α-quartz SiO₂(0001) surface at a geminal hydroxyl coverage of 9.7 nm⁻², C atom (bonded to 2 H, C and Al; one of 3 alike) of intact adsorbed AlEt3, coverage = 0.70/nm2 / PBEsol ΔSCF on r2SCAN+rVV10 geometries (remark: not checked against measurements) / core-level C 1s binding-energy shift (relative to C bonded to 2 H, C and Al in gaseous AlEt3) -1.01 eV
pristine GaN (10-10) facet, C atom (bonded to 2 C and N) of intact adsorbed aniline, coverage = 1.01/nm2 / HSE06 ΔSCF on r2SCAN+rVV10 geometries (remark: not checked against measurements; less sure, as electrons probably drifted into a level that the hole pulls down) / core-level C 1s binding-energy shift (relative to C bonded to N and 2 C in gaseous aniline) 0.11 eV
Ru(0001), with a quarter layer of O in hcp hollows (2×2), C atom (bonded to 3 H and C) of intact adsorbed Si(nPr)Cl3, coverage 0.99 per nm² / PBEsol ΔSCF on r2SCAN+rVV10 geometries (remark: not checked against measurements; at best metastable, as a reacted form is lower) / core-level C 1s binding-energy shift (relative to C bonded to 3 H and C in gaseous Si(nPr)Cl3, after adding the adsorbate-free surface's work function) -1.38 eV
Mo(110) surface with a 1/2 ML (2×1) oxygen overlayer in threefold sites, C atom (in CH3; bonded to 3 H, and to 3 Mo of the surface) of reacted InMe3 (split into CH3In (on Mo) and 2 × CH3 (on Mo)), coverage = 0.89/nm2 / r2SCAN ΔSCF on r2SCAN+rVV10 geometries (remark: not checked against measurements; other products may be lower) / core-level C 1s binding-energy shift (relative to C bonded to 3 H and In in gaseous InMe3, after adding the adsorbate-free surface's work function) -0.29 eV / initial-state part of the C 1s shift (relative to C bonded to 3 H and In in gaseous InMe3, after adding the adsorbate-free surface's work function) 2.38 eV / final-state (screening) part of the C 1s shift (relative to C bonded to 3 H and In in gaseous InMe3, after adding the adsorbate-free surface's work function) -2.67 eV
fluorinated monoclinic HfO₂(-111) with a surface F density of 18.3 × 10¹⁴ cm⁻², C atom (bonded to O and 2 C; one of 2 alike) of intact adsorbed acetylacetone (enol), coverage = 0.76/nm2 / PBEsol ΔSCF on r2SCAN+rVV10 geometries (remark: not checked against measurements; the surface is metastable, as it has a lower form; a bond of the surface opens) / core-level C 1s binding-energy shift (relative to C bonded to O and 2 C in gaseous Hacac, 1.25, 1.43 and 1.50 Å from its heavy neighbours) 1.83 eV
adsorbate-free Ir (111) facet, C atom (in C6H14NSi; bonded to H, N and 2 C; one of 2 alike) of reacted SiH3(NiPr2) (split into C6H14NSi (on Ir) and 3 × H (on Ir)), coverage = 0.98/nm2 / PBEsol ΔSCF on r2SCAN+rVV10 geometries (remark: not checked against measurements; other products may be lower; the hole is probably overscreened in this small cell; a charge-transfer final state, so the main line may lie higher) / core-level C 1s binding-energy shift (relative to C bonded to H, N and 2 C in gaseous SiH3(NiPr2), after adding the adsorbate-free surface's work function) 0.20 eV
clean α-Al₂O₃(0001), C atom (bonded to H, C and N; C-C 1.37 Å, C-N 1.37 Å) of intact adsorbed pyrrole, coverage = 0.73/nm2 / PBEsol ΔSCF on r2SCAN+rVV10 geometries (remark: not checked against measurements) / core-level C 1s binding-energy shift (relative to C bonded to H, N and C in gaseous pyrrole) -0.07 eV
adsorbate-free W (110) facet, C atom (in C8H23N4Ti; bonded to 2 H and N, and to 3 W of the surface; one of 2 alike) of reacted Ti(NMe2)4 (split into C8H23N4Ti (on W) and H (on W)), coverage = 0.88/nm2 / RPBE ΔSCF on r2SCAN+rVV10 geometries (remark: not checked against measurements; other products may be lower) / core-level C 1s binding-energy shift (relative to C bonded to 3 H and N in gaseous Ti(NMe2)4, after adding the adsorbate-free surface's work function) -0.55 eV
pristine NiAl (110) facet, C atom (bonded to 3 H and C; one of 4 alike) of intact adsorbed Si(OEt)4, coverage = 1.08/nm2 / PBEsol ΔSCF on r2SCAN+rVV10 geometries (remark: not checked against measurements; partly dissociated, with a bond stretched by over 18%; the hole is probably overscreened in this small cell) / core-level C 1s binding-energy shift (relative to C bonded to 3 H and C in gaseous Si(OEt)4, after adding the adsorbate-free surface's work function) -0.62 eV
O/TiN(111) (1 ML in bulk-continuation N sites, 1/3 of the O present as OH), C atom (in C5H14AlO; bonded to 3 H and C; one of 2 alike) of reacted AlMe2(OiPr) (turned into C5H14AlO (with H from the slab, on O)), coverage = 1.08/nm2 / r2SCAN ΔSCF on r2SCAN+rVV10 geometries (remark: not checked against measurements; an idealized termination; other products may be lower; the hole is probably overscreened in this small cell) / core-level C 1s binding-energy shift (relative to C bonded to 3 H and C in gaseous AlMe2(OiPr), after adding the adsorbate-free surface's work function) -0.91 eV / final-state (screening) part of the C 1s shift (relative to C bonded to 3 H and C in gaseous AlMe2(OiPr), after adding the adsorbate-free surface's work function) -1.06 eV
β-Si₃N₄ in P6₃/m, C replacing Si adjacent to C replacing N (C_Si–C_N), charge -1, on the N site with 3 Si at 1.73 to 1.74 Å, atom: C with 1 C at 1.37 Å and 2 N at 1.46 Å, part of the defect / PBEsol ΔSCF on r2SCAN geometries (remark: such values missed their lab check) / core-level C 1s binding-energy shift (relative to C on Si's site at charge 0) -2.76 eV
bare Si(100) in the p(2×2) buckled-dimer reconstruction, C atom (in C2H5S; bonded to 2 H, C and S) of reacted EtSH (split into C2H5S (on Si) and H (on Si)), coverage = 0.85/nm2 / PBEsol ΔSCF on r2SCAN+rVV10 geometries (remark: not checked against measurements; other products may be lower) / core-level C 1s binding-energy shift (relative to C bonded to 2 H, C and S in gaseous EtSH) -1.46 eV
nitrided SiO₂ on the (0001) and (000-1) faces of 4H-SiC, C atom (bonded to 4 Si at 1.78 to 1.88 Å; 3.5 Å from the defect's centre; 1.6 Å into the 4H-SiC from the interface at the Si face (0001) of 4H-SiC) at interstitial H (charge +1; 1.6 Å into the amorphous SiO2 from the interface at the Si face (0001) of 4H-SiC) in a stack / HSE06 ΔSCF (remark: atoms' shifts narrowly missed their lab check; one small model of the interface) / core-level C 1s binding-energy shift (relative to the mean line inside the 4H-SiC without the defect) 0.20 eV
pristine AlN (10-10) facet, C atom (bonded to 3 H and C) of intact adsorbed EtOH, coverage = 1.08/nm2 / r2SCAN ΔSCF on r2SCAN+rVV10 geometries (remark: not checked against measurements; at best metastable, as a reacted form is lower) / core-level C 1s binding-energy shift (relative to C bonded to 3 H and C in gaseous EtOH) -0.07 eV / initial-state part of the C 1s shift (relative to C bonded to 3 H and C in gaseous EtOH) 1.34 eV / final-state (screening) part of the C 1s shift (relative to C bonded to 3 H and C in gaseous EtOH) -1.41 eV
cubic diamond (C), substitutional Se dopant (Se_C), charge +2, atom: C with 3 C at 1.52 Å and 1 Se at 1.78 Å, 1.8 Å from the defect / PBEsol ΔSCF on r2SCAN geometries (remark: such values missed their lab check) / core-level C 1s binding-energy shift (relative to the perfect crystal) 2.59 eV
adsorbate-free Cu (111) facet, C atom (bonded to 3 H and Al; one of 2 alike) of intact adsorbed AlHMe2, coverage = 1.14/nm2 / RPBE ΔSCF on r2SCAN+rVV10 geometries (remark: not checked against measurements) / core-level C 1s binding-energy shift (relative to C bonded to 3 H and Al in gaseous AlHMe2, after adding the adsorbate-free surface's work function) -2.08 eV